Calculated properties

compound	case	functional	mean transverse strain [%]
rutile GeO2	+2% uniaxial strain parallel to [001]	r2SCAN	-0.655